At the r2SCAN level, V2Ti [P63/mmc] shows a cell length a of 5.058 Å, a cell length c of 7.968 Å, a ρ of 5.634 g/cc, a mean distance to the closest neighbouring atom of 2.597 Å and a minimum nearest-neighbour distance of 2.449 Å.

At the r2SCAN level, Al5GaIn2N8 [Cm] shows a cell length a of 11.85 Å, a lattice parameter b of 3.208 Å and a cell length c of 11.21 Å.

According to r2SCAN, Si-site Tl (site 1 of 2) in β-B3Si (1 out of 16) has a cell length a of 8.400 Å, a lattice parameter b of 12.67 Å, a cell length c of 6.234 Å, an average of the 2 shortest interatomic distances from the doping site of 2.181 Å and a volumetric strain based on volume per atom of 1.778 %.

At the r2SCAN level, In2Zn [Fm-3m] shows a cell length a of 6.542 Å.